Y8SiTe3Se3 (R-3m), neutral Te-on-Se antisite, 30-atom cell by rev-vdW-DF2 → mean density of states in a window of roughly ±0.4 eV centred on E$_{F}$ 0.473 states/eV per atom
orthorhombic Zr$_{3}$S (zirconium sulfide) (#63) by DFT (PBEsol) → mean density of states in a window of roughly ±0.4 eV centred on E$_{F}$ 0.742 states/eV per atom
tetragonal Ge1 Ru8 Si7 (#123), antimony replacing silicon (Sb$_{\mathrm{Si}}$) (site 5 of 5), 7.14% Sb doping by DFT (r2SCAN) → mean density of states in a window of roughly ±0.4 eV centred on E$_{F}$ 0.196 states/eV per atom
monoclinic Hf3 N8 Sc1 W1 Y2 (#12) by DFT (r2SCAN) → mean density of states in a window of roughly ±0.4 eV centred on E$_{F}$ 0.295 states/eV per atom, ΔH$_{mix}$ relative to Sc$_{3}$WHf$_{3}$N$_{8}$ (R$\bar{3}$m) and Y$_{3}$WHf$_{3}$N$_{8}$ (R$\bar{3}$m) 15.51 meV atom⁻¹
tetragonal CdSn$_{2}$Te$_{3}$ (cadmium tin telluride) (#139), neutral tin-site vacancy (V$_{\mathrm{Sn}}$), 30 atoms/cell by hybrid DFT (HSE06) → mean density of states in a window of roughly ±0.4 eV centred on E$_{F}$ 0.235 states/eV per atom
rhombohedral intermetallic Co$_{2}$AuSn$_{4}$ (#166) by rMS-RPBEl → mean density of states in a window of roughly ±0.4 eV centred on E$_{F}$ 0.552 states/eV per atom
tetragonal intermetallic Sr$_{3}$Mg$_{2}$ (#127) by mBEEF → mean density of states in a window of roughly ±0.4 eV centred on E$_{F}$ 0.989 states/eV per atom
TiIr2Co3Al2 (P-4m2), neutral Co vacancy (8-fold site), 32-atom cell by DFT (r2SCAN) → mean density of states in a window of roughly ±0.4 eV centred on E$_{F}$ 0.422 states/eV per atom, spin polarisation in the vicinity of the Fermi level -16.02 %, total magnetic moment per cell 15.09 μB, largest local magnetic moment (spin contribution) 2.291 μB
monoclinic intermetallic TiAgAl$_{5}$ (#8) by DFT (r2SCAN) → mean density of states in a window of roughly ±0.4 eV centred on E$_{F}$ 0.439 states/eV per atom
trigonal intermetallic NbMoCoAl$_{9}$ (#149), silver replacing aluminum (Ag$_{\mathrm{Al}}$) (site 3 of 4), substituted fraction x = 1/27 by r²SCAN+SOC → mean density of states in a window of roughly ±0.4 eV centred on E$_{F}$ 0.621 states/eV per atom
monoclinic intermetallic Au$_{8}$Ga$_{3}$Sn$_{2}$ (#12), zinc replacing gallium (Zn$_{\mathrm{Ga}}$) (8-fold site), substituted fraction x = 1/6 by hybrid DFT (HSE06) → mean density of states in a window of roughly ±0.4 eV centred on E$_{F}$ 0.266 states/eV per atom
tetragonal intermetallic Nb$_{6}$NiCu (#139), neutral copper-site vacancy (V$_{\mathrm{Cu}}$), 32 atoms/cell by DFT (r2SCAN) → mean density of states in a window of roughly ±0.4 eV centred on E$_{F}$ 0.946 states/eV per atom
monoclinic C3 Ge1 Si1 (#8), tin replacing carbon (Sn$_{\mathrm{C}}$) (site 6 of 6), substituted fraction x = 1/18 by hybrid DFT (HSE06) → mean density of states in a window of roughly ±0.4 eV centred on E$_{F}$ 0.074 states/eV per atom
Y2RuIr3Ga4 (P-4m2), neutral Ga vacancy (site 2 of 3), 30-atom cell by rMS-RPBEl → mean density of states in a window of roughly ±0.4 eV centred on E$_{F}$ 0.553 states/eV per atom
monoclinic intermetallic La$_{6}$PtZn$_{5}$ (#12), neutral zinc-site vacancy (V$_{\mathrm{Zn}}$) (next to 8 La, 2 Pt and 4 Zn), 36 atoms/cell by SOGGA11 → mean density of states in a window of roughly ±0.4 eV centred on E$_{F}$ 0.914 states/eV per atom
hexagonal PuBr$_{3}$ (plutonium tribromide) (#176) by DFT (r2SCAN) (remark: doubtful) → mean density of states in a window of roughly ±0.4 eV centred on E$_{F}$ 0.781 states/eV per atom, spin polarisation in the vicinity of the Fermi level 100 %
Cu3Au-type Pt$_{3}$Sn, copper replacing tin (Cu$_{\mathrm{Sn}}$), 12.5% Cu doping by DFT (PBEsol) → mean density of states in a window of roughly ±0.4 eV centred on E$_{F}$ 0.509 states/eV per atom
rhombohedral intermetallic CrGa$_{4}$ (#166), titanium replacing chromium (Ti$_{\mathrm{Cr}}$), substituted fraction x = 1/5 by hybrid DFT (HSE06) → mean density of states in a window of roughly ±0.4 eV centred on E$_{F}$ 0.246 states/eV per atom
Cs2KVCl6 (Fm-3m) by DFT (r2SCAN) (remark: doubtful: the average over energy may be far from the value at the Fermi level itself, and can even change the other way) → mean density of states in a window of roughly ±0.4 eV centred on E$_{F}$ 0.416 states/eV per atom
orthorhombic intermetallic TaIr (#51), copper replacing tantalum (Cu$_{\mathrm{Ta}}$) (site 2 of 2), substituted fraction x = 1/12 by DFT (r2SCAN) → mean density of states in a window of roughly ±0.4 eV centred on E$_{F}$ 0.665 states/eV per atom
tetragonal U$_{2}$IrC$_{2}$ (uranium iridium carbide) (#139), neutral hydrogen in an interstitial position (H$_{\mathrm{i}}$), 25 atoms/cell by PBEsol+SOC (remark: doubtful) → mean density of states in a window of roughly ±0.4 eV centred on E$_{F}$ 1.643 states/eV per atom, total magnetic moment per cell 5.646 μB, largest local magnetic moment (spin contribution) 0.698 μB, largest absolute orbital contribution to an atom's magnetic moment 0.615 μB
monoclinic TiNb$_{2}$WC$_{2}$ (titanium niobium tungsten carbide) (#6), nitrogen replacing carbon (N$_{\mathrm{C}}$) (next to 5 Nb and 1 Ti), substituted fraction x = 1/8 by r²SCAN+D3(BJ) → mean density of states in a window of roughly ±0.4 eV centred on E$_{F}$ 0.417 states/eV per atom
orthorhombic AuSn$_{4}$Sb$_{3}$ (gold tin antimonide) (#31), indium replacing tin (In$_{\mathrm{Sn}}$) (site 1 of 3), substituted fraction x = 1/16 by DFT-LDA → mean density of states in a window of roughly ±0.4 eV centred on E$_{F}$ 0.242 states/eV per atom
orthorhombic Au$_{3}$Sb$_{2}$ (gold antimonide) (#72), phosphorus replacing antimony (P$_{\mathrm{Sb}}$), 12.5% P doping by rev-vdW-DF2 → mean density of states in a window of roughly ±0.4 eV centred on E$_{F}$ 0.409 states/eV per atom
monoclinic intermetallic AgZn$_{4}$ (#12), neutral silver-site vacancy (V$_{\mathrm{Ag}}$), 30 atoms/cell by r²SCAN+D4 → mean density of states in a window of roughly ±0.4 eV centred on E$_{F}$ 0.266 states/eV per atom
monoclinic intermetallic Pt$_{4}$Ni$_{3}$Al$_{2}$ (#12), palladium replacing platinum (Pd$_{\mathrm{Pt}}$) (next to 4 Al, 4 Ni and 4 Pt), substituted fraction x = 1/16 by DFT (PBEsol) → mean density of states in a window of roughly ±0.4 eV centred on E$_{F}$ 1.007 states/eV per atom
orthorhombic Al1 As1 Ga2 N2 (#44), indium replacing aluminum (In$_{\mathrm{Al}}$), substituted fraction x = 1/5 by HISS → mean density of states in a window of roughly ±0.4 eV centred on E$_{F}$ 0.031 states/eV per atom
tetragonal Ti$_{2}$V$_{2}$N (titanium vanadium nitride) (#123) by DFT-LDA → mean density of states in a window of roughly ±0.4 eV centred on E$_{F}$ 0.954 states/eV per atom
Ti8ZnSb2 (P-1), neutral Zn-on-Ti antisite (site 1 of 4), 33-atom cell by r²SCAN+SOC → mean density of states in a window of roughly ±0.4 eV centred on E$_{F}$ 1.002 states/eV per atom
tungsten titanium molybdenum sulfide (WTiMo2S8) (Imm2) by vdW-DF2 → mean density of states in a window of roughly ±0.4 eV centred on E$_{F}$ 0.289 states/eV per atom
Ti6PtAu (Pm-3), neutral Au vacancy, 32-atom cell by MS0 → mean density of states in a window of roughly ±0.4 eV centred on E$_{F}$ 1.127 states/eV per atom
LaAuSi (P63/mmc) by optPBE-vdW → mean density of states in a window of roughly ±0.4 eV centred on E$_{F}$ 0.568 states/eV per atom